crystal & case & method & remark & result \\
\hline
(111) face of silicon with all top-layer atoms singly terminated by OH & etch step (*Si)3Si(OH) + H2O(g) → (*Si)2Si(OH)2 + *SiH (H2O breaking the Si-Si back bond), 1.15 nm² supercell & transition-state theory on RPBE//r²SCAN+rVV10 & r2SCAN+rVV10 missed its lab check on barriers & log10 of the elementary-step rate per free surface site in s⁻¹ from the gas at p = 1 Torr and T = 25 °C -28.6; log10 of the elementary-step rate per free surface site in s⁻¹ from the gas at p = 1 Torr and T = 250 °C -15.8; log10 of the elementary-step rate per free surface site in s⁻¹ from the gas at p = 1 Torr and T = 600 °C -8.9; log10(k/s⁻¹) for barrier crossing from the adsorbed state at 25 °C -22.4; log10(k/s⁻¹) for barrier crossing from the adsorbed state at 250 °C -7.4; log10(k/s⁻¹) for barrier crossing from the adsorbed state at 600 °C 0.6 \\
H-Ge(111) surface with each top Ge atom singly terminated & etch step (*Ge)GeH2F + HCl(g) → *GeH + GeH2ClF(g) (HCl breaking the last Ge-Ge back bond), 1.25 nm² supercell & transition-state theory on rev-vdW-DF2//r²SCAN+rVV10 & r2SCAN+rVV10 missed its lab check on barriers & log10 of the elementary-step rate per free surface site in s⁻¹ from the gas at p = 1 Torr and T = 25 °C -13.9; log10 of the elementary-step rate per free surface site in s⁻¹ from the gas at p = 1 Torr and T = 250 °C -6.8; log10 of the elementary-step rate per free surface site in s⁻¹ from the gas at p = 1 Torr and T = 600 °C -2.9; log10(k/s⁻¹) for barrier crossing from the adsorbed state at 25 °C -9.2; log10(k/s⁻¹) for barrier crossing from the adsorbed state at 250 °C -0.2; log10(k/s⁻¹) for barrier crossing from the adsorbed state at 600 °C 4.6 \\
OH-terminated α-cristobalite SiO$_{2}$(101) with 4.9 OH nm⁻² as single silanols & reaction O-SiH2I* + N2O → O-SiHI(OH)* + N2 (oxidant's insertion; following O-H* + SiH2I2 → O-SiH2I* + HI; the grafted Si is bonded to one O of the surface), 1.63 nm² surface cell & transition-state theory on rev-vdW-DF2//r²SCAN+rVV10 & not checked against measurements & common logarithm of the reaction rate in s⁻¹ per open site under 1 Torr of reactant gas at 100 °C -16.1; common logarithm of the reaction rate in s⁻¹ per open site under 1 Torr of reactant gas at 200 °C -12.0; common logarithm of the reaction rate in s⁻¹ per open site under 1 Torr of reactant gas at 300 °C -9.3; common logarithm of the reaction rate in s⁻¹ per open site under 1 Torr of reactant gas at 400 °C -7.3; log10(k/s⁻¹) from the adsorbed state at 100 °C -9.9; log10(k/s⁻¹) from the adsorbed state at 200 °C -5.2 \\
otherwise clean InAs(001)-β2(2×4) & reaction AsH3(g) + Cl* → AsH2* + HCl(g) (exchange with a surface group; the molecule's H atom bonds to the surface group's Cl atom, and the rest of the molecule stays on the surface) at a surface In atom at the trench's edge, a neighbouring As bears H, 2.96 nm² cell & transition-state theory on r²SCAN+rVV10 & not checked against measurements; the barrier may be largely the molecule's release from another site & common logarithm of the barrier-crossing frequency per free site, in s⁻¹, from the gas at 1 Torr and 400 °C -3.1; common logarithm of the barrier-crossing frequency per free site, in s⁻¹, from the gas at 1 Torr and 550 °C -2.0; common logarithm of the barrier-crossing frequency per free site, in s⁻¹, from the gas at 1 Torr and 700 °C -1.2; log10(k/s⁻¹) from the adsorbed state at 400 °C 2.4; log10(k/s⁻¹) from the adsorbed state at 550 °C 4.3; log10(k/s⁻¹) from the adsorbed state at 700 °C 5.5 \\